Crystal & System & Theory & Remark & Result \\
\hline
C-O bond scission in adsorbed CO to give C* + O* on Al/Ni-terminated NiAl(110) & - & RPBE//rev-vdW-DF2 & not checked against measurements & ΔE$_{rxn}$ (species adsorbed separately) 0.26 eV \\
the reaction Al(CH3)2Br* → Al(CH3)Br* + CH3* on Mo(111) & - & RPBE//rev-vdW-DF2 & this method puts whole depositions too far uphill & ΔE$_{rxn}$ (species adsorbed separately) 0.08 eV \\
CH$_3$CH$_2$CHC(ads) → CH$_3$CHCHC(ads) + H(ads) on the Ru(0001) surface & - & r²SCAN+rVV10//rev-vdW-DF2 & not checked against measurements & ΔE$_{rxn}$ (species adsorbed separately) -0.31 eV \\
α-cristobalite SiO$_2$(101) surface with 4.9 single silanol groups/nm² & reaction O-SiH2(NEt2)* + NH2 → O-SiH2(NEtCHMe)* + NH3 (hydrogen abstraction by a radical; following O-H* + SiH2(NEt2)2 → O-SiH2(NEt2)* + HNEt2; the grafted Si is bonded to one O of the surface), cell area 1.63 nm² & HSE06-D3(BJ)//r²SCAN+rVV10 & not checked against measurements & energy of the separated products relative to the separated reactants -0.70 eV; energy of the adsorbed products relative to the separated reactants, prior to desorption -0.85 eV; E$_{des}$ of the gas-phase product 0.16 eV \\